Computed values

According to r2SCAN on r2SCAN+rVV10 geometries, 2H-MoTe2 (P63/mmc) with As on 6.25% of the Te sites (1.6×10²¹ cm⁻³) (bulk layered crystal, periodic array of neutral dopants, at the undoped r2SCAN+rVV10 lattice, no spin-orbit coupling) (remark: not checked against measurements; its carriers are neither clearly free nor bound) has an energy shift of the bottom of the conduction band on doping, with the cores of the host atoms lined up of 0.075 eV, a conduction-band-edge spectral weight after doping of 93 % and an As character at the bottom of the conduction band of 0.5 %.
At the LAK on r2SCAN+rVV10 geometries level, 2H-WSe2 (space group P63/mmc) with C replacing 2.08% of the Se atoms (6.7×10²⁰ cm⁻³) (neutral dopants periodically arranged in the layered bulk, cell fixed to the undoped r2SCAN+rVV10 one, spin-orbit interaction omitted) (remark: not checked against measurements) shows an energy shift of the bottom of the conduction band on doping, with the cores of the host atoms lined up of 0.079 eV, a conduction-band-edge spectral weight after doping of 89 % and a C character at the bottom of the conduction band of 0.3 %.
According to r2SCAN meta-GGA, 3C-SiC (F-43m) containing 1.5×10²¹ cm⁻³ of substitutional Cd_Si (3.12% of the Si sublattice) (periodic dopants in charge state q = 0, undoped lattice parameters from r2SCAN, w/o SOC) (remark: not checked against measurements) has an energy shift of the bottom of the conduction band on doping, with the cores of the host atoms lined up of 0.186 eV, a conduction-band-edge spectral weight after doping of 92 %, a Cd character at the bottom of the conduction band of 4.0 % and a minority-minus-majority spin splitting of the conduction band minimum (CBM) of 0.024 eV.